Simulation summary

Task: estimate the PET-OMat-S (machine-learned potential) result for Sc5Fe4Ga in P4/mmm (remark: without LO-TO splitting).
Answer: top zone-centre optical mode 286 cm-1

Q: What does PET-OMAD-S+D3(BJ) (machine-learned potential) give for K$_{2}$Li$_{2}$HfTe$_{4}$ in C2/m (remark: without LO-TO splitting)?
A: The top zone-centre optical mode is 396 cm-1.

Q: What does Stillinger-Weber (force field) give for Cd2Hg3S2Te3 in Cm (remark: without LO-TO splitting)?
A: The top zone-centre optical mode is 344 cm-1.

Q: What does MACE-MPA-0 (machine-learned potential) give for Zr$_{3}$Mo$_{3}$Ge$_{2}$Si in P-62m (remark: without LO-TO splitting)?
A: The top zone-centre optical mode is 414 cm-1.

Task: estimate the CHGNet 0.3.0 (machine-learned potential) result for RhCuO3 in C2/m (remark: without LO-TO splitting).
Answer: top zone-centre optical mode 523 cm-1

Q: What does CHGNet 0.3.0 (machine-learned potential) give for Mn$_{6}$C$_{2}$O in P4$_{2}$/mnm (remark: without LO-TO splitting)?
A: The top zone-centre optical mode is 680 cm-1.

Q: What does SevenNet-0 (machine-learned potential) give for CaSb$_{2}$O$_{4}$ in I4/mmm (remark: without LO-TO splitting)?
A: The top zone-centre optical mode is 763 cm-1.

Q: What does PET-OMat-S (machine-learned potential) give for CrMo7 in P4/mmm (remark: without LO-TO splitting)?
A: The top zone-centre optical mode is 259 cm-1.

Task: estimate the PET-OMat-S (machine-learned potential) result for HfPt$_{3}$Si$_{4}$ in Pm (remark: without LO-TO splitting).
Answer: top zone-centre optical mode 367 cm-1

Q: What does MACE-MPA-0 (machine-learned potential) give for CoAg in P2$_{1}$/m (remark: doubtful; without LO-TO splitting)?
A: The top zone-centre optical mode is 207 cm-1.

Task: estimate the PET-OMAD-S+D3(BJ) (machine-learned potential) result for MgHgBeS3 in P3m1 (remark: without LO-TO splitting).
Answer: top zone-centre optical mode 614 cm-1

Task: estimate the SevenNet-l3i5 (machine-learned potential) result for ZnSc$_{2}$O in R-3m (remark: doubtful: it relaxed to a cell whose proportions differ from the given one's by over 8%; without LO-TO splitting).
Answer: top zone-centre optical mode 503 cm-1

Task: estimate the PET-OMAD-S (machine-learned potential) result for CsScTe$_{2}$ in Ama2 (remark: without LO-TO splitting).
Answer: top zone-centre optical mode 312 cm-1

Task: estimate the SevenNet-l3i5 (machine-learned potential) result for Pb$_{3}$Sc$_{2}$Cr$_{2}$As$_{2}$O$_{5}$ in I4/mmm (remark: without LO-TO splitting).
Answer: top zone-centre optical mode 664 cm-1

Task: estimate the SevenNet-l3i5 (machine-learned potential) result for La$_{2}$PdAuO$_{6}$ in R-3 (remark: without LO-TO splitting).
Answer: top zone-centre optical mode 463 cm-1

Q: What does DFT (PBEsol) give for MgPbSSe in P-6m2 (-0.8% biaxial strain in the (0001) plane) (remark: without LO-TO splitting)?
A: The top zone-centre optical mode is 349 cm-1.

Task: estimate the vdW-DF-cx result for In$_{2}$Ge in Fm-3m (remark: without LO-TO splitting).
Answer: top zone-centre optical mode 104 cm-1

Task: estimate the DFT (PBEsol) result for SrCrFeP$_{2}$ in I-4m2 (remark: without LO-TO splitting).
Answer: top zone-centre optical mode 427 cm-1

Q: What does SevenNet-0 (machine-learned potential) give for Ta2CrWN2 in P21/m (remark: without LO-TO splitting)?
A: The top zone-centre optical mode is 574 cm-1.

Task: estimate the PET-OMat-S (machine-learned potential) result for PtPd$_{6}$Cd in P4/mmm (remark: without LO-TO splitting).
Answer: top zone-centre optical mode 198 cm-1

Task: estimate the SevenNet-0+D3(BJ) (machine-learned potential) result for Ba$_{3}$Ga$_{2}$O$_{6}$ in R-3c (remark: without LO-TO splitting).
Answer: top zone-centre optical mode 642 cm-1

Q: What does rVV10 give for C$_{5}$H$_{12}$Cl$_{2}$N$_{4}$OZn in P-1 (remark: without LO-TO splitting)?
A: The top zone-centre optical mode is 3446 cm-1.

Task: estimate the DFT (PBEsol) result for RbKBrI in P4/mmm (remark: without LO-TO splitting).
Answer: top zone-centre optical mode 113 cm-1

Q: What does MACE-MPA-0 (machine-learned potential) give for Ta$_{3}$WC$_{3}$ in R3m (remark: without LO-TO splitting)?
A: The top zone-centre optical mode is 616 cm-1.

Task: estimate the MACE-MPA-0 (machine-learned potential) result for NaBaSnNbO$_{6}$ in F-43m (remark: without LO-TO splitting).
Answer: top zone-centre optical mode 781 cm-1

Q: What does PET-OMat-S (machine-learned potential) give for Hf2Cu2GeSiAs2 in P-4m2 (remark: without LO-TO splitting)?
A: The top zone-centre optical mode is 281 cm-1.

Task: estimate the PET-OMat-S (machine-learned potential) result for CoPt$_{5}$ in Amm2 (remark: without LO-TO splitting).
Answer: top zone-centre optical mode 185 cm-1

Task: estimate the DFT (PBEsol) result for Ti$_{2}$Zr$_{2}$O in P4/mmm (remark: without LO-TO splitting).
Answer: top zone-centre optical mode 613 cm-1

Task: estimate the DFT (PBEsol) result for AgCu in P4/mmm (remark: without LO-TO splitting).
Answer: top zone-centre optical mode 210 cm-1

Q: What does DFT (PBEsol) give for Mn5Zn in Cmmm (remark: without LO-TO splitting)?
A: The top zone-centre optical mode is 318 cm-1.

Task: estimate the PET-OMat-S (machine-learned potential) result for Fe$_{6}$GaTl in P4/mmm (remark: without LO-TO splitting).
Answer: top zone-centre optical mode 258 cm-1

Task: estimate the vdW-DF2 result for HfSn$_{2}$PtSe$_{8}$ in P2/m (remark: without LO-TO splitting).
Answer: top zone-centre optical mode 198 cm-1